First-principles data

ScMoB3 (Cmcm) / r2SCAN / V/N: 9.9 Å^3/atom
LiBrO3 (Pnma) / r2SCAN / density: 3.82 g/cm3 / energy above the convex hull of competing phases: 82 meV atom⁻¹ / E_coh: 2.92 eV per atom; vs experiment: LiBrO3 (phase not stated): density = 3.62 g/cm³ (298 K, pycnometry)
Cs4Cd2Br3Cl5 (Pm) / HSE06 / calculated E_g^dir: 5.08 eV
Ti4PtCd (P4/mmm) / PBE / net magnetic moment μ: 0.00 μB/atom
RbBiF6 (R-3) / r2SCAN / V/N: 26.3 Å^3/atom
K2CrBr4F (P4/mmm) / r2SCAN+U / density: 3.36 g/cm3 / energy above the convex hull of competing phases: -4 meV atom⁻¹
CrGeS3 (R-3) / PBE / V/N: 22.4 Å^3/atom
TlIn(CN2)2 (R-3m) / r2SCAN+rVV10 / formation energy from the elements: 0.04 eV per atom